{"compound": "PdAgZn2", "space_group": "Fm-3m, #225", "method": "HISS", "elastic constant C44 [GPa]": 71.87, "Poisson's ratio (Hill average)": 0.375}
{"compound": "AlFeB2O6", "space_group": "R-3, #148", "method": "PET-OMat-S (machine-learned potential)", "remark": "not the ground state", "elastic constant C44 [GPa]": 84.13, "Poisson's ratio (Hill average)": 0.252, "longitudinal speed of sound in a polycrystal [km/s]": 9.497, "transverse speed of sound in a polycrystal [km/s]": 5.466, "elastic Debye temperature [K]": 878.7}
{"compound": "ZrNbAlC", "space_group": "P-3m1", "method": "MACE-MPA-0 (machine-learned potential)", "elastic constant C44 [GPa]": 91.02, "Poisson's ratio (Hill average)": 0.247, "longitudinal speed of sound in a polycrystal [km/s]": 6.560, "transverse speed of sound in a polycrystal [km/s]": 3.802, "elastic Debye temperature [K]": 499.3}
{"compound": "ZnInAsSe", "space_group": "R3m, #160", "method": "PET-OMat-S (machine-learned potential)", "elastic constant C44 [GPa]": 21.39, "Poisson's ratio (Hill average)": 0.290, "longitudinal speed of sound in a polycrystal [km/s]": 3.988, "transverse speed of sound in a polycrystal [km/s]": 2.168, "elastic Debye temperature [K]": 240.4}